crystal  space group  case  method  remark  result
TiTa2NbMo4  R-3m  -  HSE06 hybrid DFT  -  DOS near EF (about ±0.2 eV) 0.862 states/eV per atom
IrRh3(100) surface  I4/mmm  film 9.5 angstroms in thickness  r2SCAN meta-GGA  doubtful  DOS near EF (about ±0.2 eV) 1.346 states/eV per atom
TiAgIn  P63/mmc  (11-20) surface, 9.3 Å film  r²SCAN+D3(BJ)  -  DOS near EF (about ±0.2 eV) 0.929 states/eV per atom
SrCu3  R-3m  (11-20) surface, 4.2 Å film  HSE06 hybrid DFT  -  DOS near EF (about ±0.2 eV) 0.275 states/eV per atom
TaNiGe  Pnma  (010) surface, 7.5 Å film  SG4  -  DOS near EF (about ±0.2 eV) 0.803 states/eV per atom
Ni8Sb  I4/mmm  (100) surface, 11.3 Å film  HSE06 hybrid DFT  -  DOS near EF (about ±0.2 eV) 0.304 states/eV per atom; spin polarisation near the Fermi level -23.20 %; maximum site-projected spin moment 1.018 μB
RuCoGa2(110) surface  Fm-3m  film 8.3 angstroms in thickness  DFT (PBEsol)  -  DOS near EF (about ±0.2 eV) 1.097 states/eV per atom
BaMg2Si2(100) surface  I4/mmm  film 13.8 angstroms in thickness  r²SCAN+SOC  -  DOS near EF (about ±0.2 eV) 0.217 states/eV per atom